compound; space group; case; theory; remark; result
cubic ordered Al0.75In0.25N; Pm-3m; -; PBE+rVV10L; -; calculated smallest direct gap 3.093 eV
orthorhombic vanadium(II) selenide; Cmcm; -; HSE06; -; largest spin moment on one atom 2.366 μB
monoclinic TiGe3O8; C2/m; +2% biaxial strain in the (010) plane, other dimensions held; r2SCAN+rVV10; -; hole mass (harmonic mean over directions) 1.535 m_e
tetragonal Nb2CN; P4/mmm; -; PBE; -; density of states within about 0.4 eV of the Fermi level 0.430 states/eV per atom
cubic Zn4WO7; F-43m; -; LDA; without LO-TO splitting; highest zone-center phonon frequency 814 cm-1
SrZrGe2Si2; Imm2; -; PET-OMAD-S (machine-learned potential); -; volume 20.6 Å³/atom
tetragonal HCrO2; I4/m; -; PBE+U; -; largest spin moment on one atom 2.904 μB
monoclinic Hg2Mn3O8; C2/m; -; PBEsol; -; "density 7.668 g/cm³; mean distance to the nearest neighbour 1.930 Å; lattice constant a 10.99 Å; lattice constant b 5.797 Å; lattice constant c 4.942 Å; β of the conventional cell 107.4 °"